- AgBSe2 (space group I-42d): evGW0 from PBE least direct gap by evGW0 2.80 eV